DFT results

CsCuTe (space group Cmcm)
functional: r²SCAN+rVV10
density ρ: 4.58 g cm⁻³
energy above the convex hull of competing phases: 131 meV per atom
cohesive energy of the solid: 3.08 eV/atom

cubic Pt6CuTe (space group Fm-3m, #225)
functional: r²SCAN+rVV10
density ρ: 18.22 g cm⁻³
energy above the convex hull of competing phases: 197 meV per atom
cohesive energy of the solid: 5.39 eV/atom
D(EF): 0.99 per eV per atom

orthorhombic Cu2SiTe2Se (space group Cmc21, #36)
functional: DFT-r2SCAN
density ρ: 5.62 g cm⁻³
energy above the convex hull of competing phases: 63 meV per atom
cohesive energy of the solid: 3.41 eV/atom

sylvanite (AgAuTe4)
functional: r²SCAN+rVV10
density ρ: 7.96 g cm⁻³
energy above the convex hull of competing phases: -20 meV per atom
cohesive energy of the solid: 2.91 eV/atom
D(EF): 0.04 per eV per atom
measured: density = 8.17 g/cm³ (sylvanite, calculated from lattice constants, X-ray cell)

tetragonal CsPt3Ga4 (space group P4/mmm, #123)
functional: DFT-r2SCAN
density ρ: 8.99 g cm⁻³
cohesive energy of the solid: 4.13 eV/atom
D(EF): 0.355 per eV per atom

Zn3Ti2O7 (space group Cmc21)
functional: DFT-r2SCAN
density ρ: 5.49 g cm⁻³
energy above the convex hull of competing phases: 68 meV per atom
cohesive energy of the solid: 5.23 eV/atom

orthorhombic CaCdFeAlO5 (space group P212121, #19)
functional: DFT-r2SCAN
density ρ: 4.91 g cm⁻³
energy above the convex hull of competing phases: 35 meV per atom
cohesive energy of the solid: 5.22 eV/atom

scheelite-type SrCrO4
functional: DFT-r2SCAN
density ρ: 4.07 g cm⁻³
energy above the convex hull of competing phases: 14 meV per atom
cohesive energy of the solid: 5.30 eV/atom
measured: SrCrO4 (monoclinic, P21/c): density = 3.9 g/cm³ (288 K)

monoclinic BiMnSbSe2S2 (space group P21, #4)
functional: r²SCAN+rVV10
density ρ: 5.79 g cm⁻³
cohesive energy of the solid: 3.46 eV/atom

CdZn15 (space group P-6m2)
functional: DFT-r2SCAN
density ρ: 7.49 g cm⁻³
energy above the convex hull of competing phases: 26 meV per atom
cohesive energy of the solid: 1.42 eV/atom
D(EF): 0.20 per eV per atom

orthorhombic Al2O3 (space group Imma, #74)
functional: DFT-HSE06
density ρ: 3.66 g cm⁻³
energy above the convex hull of competing phases: 38 meV per atom
measured: Al2O3 (hexagonal close-packed oxygen (corundum), R-3c): density = 3.96 g/cm³

trigonal KTi20O8N16 (space group P-3m1, #164)
functional: DFT-r2SCAN
density ρ: 4.45 g cm⁻³
energy above the convex hull of competing phases: 29 meV per atom
cohesive energy of the solid: 6.58 eV/atom
D(EF): 0.44 per eV per atom

tetragonal ordered Sn0.25Ge0.25Si0.5 (space group I-42d, #122)
functional: r²SCAN+rVV10
density ρ: 4.30 g cm⁻³
energy above the convex hull of competing phases: 96 meV per atom
cohesive energy of the solid: 4.19 eV/atom

triclinic GaGeH3CO3 (space group P-1, #2)
functional: r²SCAN+D4
density ρ: 3.07 g cm⁻³
energy above the convex hull of competing phases: 90 meV per atom

monoclinic Mg2NiO3 (space group C2/m, #12)
functional: r²SCAN+U
density ρ: 4.66 g cm⁻³
energy above the convex hull of competing phases: 7 meV per atom

monoclinic FeNi3Pd2 (space group C2/m, #12)
functional: DFT-r2SCAN
density ρ: 9.88 g cm⁻³
energy above the convex hull of competing phases: 100 meV per atom
cohesive energy of the solid: 4.48 eV/atom
D(EF): 0.80 per eV per atom